Computed values

crystal	symmetry	system	theory	remark	result
FeRhCaAs2	F222	-	PBEsol	-	length of lattice vector a 5.673 Å; length of lattice vector b 5.674 Å; c 10.52 Å; theoretical density 6.841 g cm⁻³; mean nearest-neighbor separation 2.531 Å; average bond length from As to its 5 closest atoms 2.443 Å
Ag4Au3(0 1 0) slab	Immm	t_film = 10.2 Å	LDA	doubtful: it includes the strain energy of another functional's geometry	specific surface energy 1.6 J/m^2
Fe6Ho2BC3	P-6m2	-	HSE06	doubtful: the cells may be in different spin or electronic states, so their differences needn't come from the stated change	electronic DOS in a window of about ±0.4 eV centered on the Fermi energy 0.406 states/eV per atom
Y8TeSeS6	Immm	-	LDA	doubtful: it includes the strain energy of another functional's geometry	formation energy per atom -2.2 eV atom⁻¹